First-principles data

WPCl (P-6m2, hexagonal) by r²SCAN => electronic DOS in a window of about ±0.2 eV centered on the Fermi energy 0.606 states/eV per atom
Hf4CrCN4 (R3m, rhombohedral), keeping the Hf4TiCN4 lattice by GGA-PBE => electronic DOS in a window of about ±0.2 eV centered on the Fermi energy 0.257 states/eV per atom, spin polarisation of the electronic states near the Fermi level -9.83 %, highest spin moment of any atom 2.333 μ_B
VNbCN (P4/mmm, tetragonal), +2.4% biaxial strain parallel to (001) by revTPSS => electronic DOS in a window of about ±0.2 eV centered on the Fermi energy 0.608 states/eV per atom, average Fermi velocity 5.047 10⁵ m/s
NiAuSn6Bi2 (C2), -2.25% biaxial strain in the (010) plane, other dimensions held by GGA-PBEsol => electronic DOS in a window of about ±0.2 eV centered on the Fermi energy 0.435 states/eV per atom, mean in-plane stress σ∥ (positive = tensile) -4.012 GPa
HfVNb2N4 (P2/m, monoclinic), biaxially strained by +1.6% in the (100) plane, cell otherwise fixed by r²SCAN => electronic DOS in a window of about ±0.2 eV centered on the Fermi energy 0.603 states/eV per atom, E_strain 10.81 meV atom⁻¹, mean in-plane stress σ∥ (positive = tensile) 10.22 GPa
CsBiO3 (Pm-3m, cubic) by GGA-PBE (remark: doubtful) => electronic DOS in a window of about ±0.2 eV centered on the Fermi energy 0.575 states/eV per atom
tantalum carbide (P63/mmc, hexagonal) by r²SCAN => electronic DOS in a window of about ±0.2 eV centered on the Fermi energy 0.399 states/eV per atom, average Fermi velocity 6.633 10⁵ m/s
MnRhNiSn (F-43m, cubic) by RPBE => electronic DOS in a window of about ±0.2 eV centered on the Fermi energy 0.795 states/eV per atom, average Fermi velocity 3.981 10⁵ m/s, spin polarisation of the electronic states near the Fermi level -35.32 %, highest spin moment of any atom 3.951 μ_B
WMo2 (C2/m, monoclinic), +1.8% [010]/[001] shear strain by r²SCAN => electronic DOS in a window of about ±0.2 eV centered on the Fermi energy 0.490 states/eV per atom, E_strain 2.460 meV atom⁻¹, τ 2.770 GPa
NiCr3C4 (Pmmm, orthorhombic) by GGA-PBEsol => electronic DOS in a window of about ±0.2 eV centered on the Fermi energy 0.626 states/eV per atom, spin polarisation of the electronic states near the Fermi level 3.92 %, highest spin moment of any atom 1.425 μ_B
Hf2Si2PI (P4mm, tetragonal), +2% axial strain in the [001] direction by GGA-PBEsol (remark: doubtful) => electronic DOS in a window of about ±0.2 eV centered on the Fermi energy 0.206 states/eV per atom
sederholmite (nickel selenide) by GGA-PBE => electronic DOS in a window of about ±0.2 eV centered on the Fermi energy 0.621 states/eV per atom, average Fermi velocity 4.467 10⁵ m/s
tetragonal titanium hydride by WC => electronic DOS in a window of about ±0.2 eV centered on the Fermi energy 0.381 states/eV per atom
NiRh4Al5 (P4/m, tetragonal) by r²SCAN => electronic DOS in a window of about ±0.2 eV centered on the Fermi energy 0.376 states/eV per atom
TaWSi4 (Cmmm) by r²SCAN+rVV10 => electronic DOS in a window of about ±0.2 eV centered on the Fermi energy 0.226 states/eV per atom
ordered W0.5Mo0.5 (Cmmm, orthorhombic), -1.5% biaxial strain parallel to (001) by LDA => electronic DOS in a window of about ±0.2 eV centered on the Fermi energy 0.545 states/eV per atom, average Fermi velocity 7.952 10⁵ m/s
HfVN2 (P-6m2, hexagonal) by LDA => electronic DOS in a window of about ±0.2 eV centered on the Fermi energy 0.420 states/eV per atom, average Fermi velocity 3.410 10⁵ m/s
CoAl4 (I4/m, tetragonal) by LDA => electronic DOS in a window of about ±0.2 eV centered on the Fermi energy 0.477 states/eV per atom
Ag2CuIn (P3m1, trigonal) by r²SCAN+rVV10 => electronic DOS in a window of about ±0.2 eV centered on the Fermi energy 0.275 states/eV per atom, average Fermi velocity 10.82 10⁵ m/s
Hf4CN3 (I4/mmm), at 4 GPa by r²SCAN => electronic DOS in a window of about ±0.2 eV centered on the Fermi energy 0.240 states/eV per atom
FePt2Ni (P4/mmm, tetragonal) by GGA-PBE => electronic DOS in a window of about ±0.2 eV centered on the Fermi energy 1.127 states/eV per atom, average Fermi velocity 3.357 10⁵ m/s, spin polarisation of the electronic states near the Fermi level -45.40 %, highest spin moment of any atom 2.959 μ_B
ordered CdSe0.25Te0.75 (C2/m, monoclinic) by GGA-PBEsol => electronic DOS in a window of about ±0.2 eV centered on the Fermi energy 0.417 states/eV per atom
Cd3In (R-3m, rhombohedral) by GGA-PBEsol => electronic DOS in a window of about ±0.2 eV centered on the Fermi energy 0.347 states/eV per atom, average Fermi velocity 10.25 10⁵ m/s
PtPb2 (P-3m1, trigonal) by LDA => electronic DOS in a window of about ±0.2 eV centered on the Fermi energy 0.460 states/eV per atom, average Fermi velocity 9.614 10⁵ m/s, Hill shear modulus 15.22 GPa, isotropic Young's modulus in the Voigt–Reuss–Hill (VRH) scheme 42.20 GPa, second-order elastic constant C11 77.35 GPa, second-order elastic constant C12 45.94 GPa